Calculated properties

Crystal & Space group & Theory & Remark & Result \\
\hline
Tl$_{2}$MoI$_{6}$ & R$\bar{3}$ & HSE06 & - & computed band gap 0.00 eV \\
β-Ba$_{3}$Ge$_{4}$ & - & r2SCAN shifted to the HSE06 gap & - & refractive index at 589 nm (across c) 3.28; refractive index at 589 nm (along c) 3.90 \\
BaPd$_{2}$Si$_{4}$ & I4/mmm & r2SCAN & - & unscreened plasma energy of free electrons 4.08 eV; least unscreened plasma energy over polarisations 3.58 eV; lowest plasmon 12.60 eV; plasmonic quality −ε1/ε2 at 633 nm 0.64; sunlight absorbed by an opaque piece 38 %; daylight through a 10 nm film 35 % \\
Ta$_{2}$Cu & I4/mmm & r2SCAN & - & resistivity times mean free path along worst axis 15.3 ×10⁻¹⁶ Ω m² \\
SrMo$_{6}$S$_{8}$ & R$\bar{3}$ & HSE06 & - & mean electron effective mass 0.93 m_e \\
Y$_{3}$Ni$_{2}$ & Cmmm & r2SCAN & - & site moments (Ni) 0.05 μB \\
Cs2VBr2Cl4 & I4/mmm & r2SCAN+U+rVV10 shifted to the HSE06 gap & - & computed onset above band gap 0.41 eV; onset of direct absorption at 10 per μm 2.71 eV; direct absorption at 589 nm 0.00 per μm; efficiency of an ideal solar cell 0.5 μm thick by direct absorption 12.3 % \\
C$_{28}$H$_{26}$N$_{2}$O$_{4}$Ti & C2 & r2SCAN+rVV10 & - & electron density of states mass 16 m_e; effective density of conduction states at 300 K 1.6e+21 per cm³; distance to the next conduction band 1.25 eV; hole mass 6.3 m_e; hole density of states mass 5.7 m_e; effective density of valence states at 300 K 3.4e+20 per cm³ \\
Y$_{3}$Mg$_{3}$AgZn$_{2}$ & P$\bar{6}$2m & r2SCAN & metallic, and in good metals electrons carry most of the heat & bulk over shear modulus 2.06; longitudinal sound speed 4.61 km/s; transverse sound speed 2.50 km/s; mean sound speed 2.79 km/s; Debye temperature 292 K; minimum lattice thermal conductivity 0.66 W/(m K) \\
(C$_{4}$H$_{10}$N$_{2}$)(C$_{6}$H$_{6}$O$_{2}$) & P$\bar{1}$ & r2SCAN+rVV10 & - & field gradient Vzz (O) 14.7 ×10²¹ V/m²; field gradient's asymmetry (O) 0.53; quadrupole coupling size (O) 9.10 MHz; highest NQR line (O) 2.60 MHz; field gradient Vzz (N) -8.86 ×10²¹ V/m²; field gradient's asymmetry (N) 0.22 \\
Sr4Ir6O19 & I23 & r2SCAN & - & field gradient Vzz (Sr) -2.04 ×10²¹ V/m²; field gradient's asymmetry (Sr) 0.00; quadrupole coupling size (Sr) 15.1 MHz; highest NQR line (Sr) 2.51 MHz \\
Ba3Sr4O7 & Immm & r2SCAN & - & r2SCAN gap without the coupling 2.88 eV \\
Y$_{5}$Ag$_{2}$Bi & I4/mcm & r2SCAN & - & width of hyperbolic range 0.00 eV; mean interband ε2 from 800 to 2500 nm 36 \\
Th3P4-type Th$_{3}$As$_{4}$ & - & r2SCAN+rVV10 & - & elastic constant (C11) 187 GPa; elastic constant (C12) 63.5 GPa; elastic constant (C44) 54.8 GPa \\
ZrCuAu$_{2}$ & Pmmn & r2SCAN & - & states at the Fermi level per eV per atom of its element (Zr 4d) 1.04; states at the Fermi level per eV per atom of its element (Cu 3d) 0.075; states at the Fermi level per eV per atom of its element (Au 5d) 0.095 \\
Ta$_{6}$MnFe & I4/mmm & r2SCAN & - & states at the Fermi level 0.55 per eV per atom \\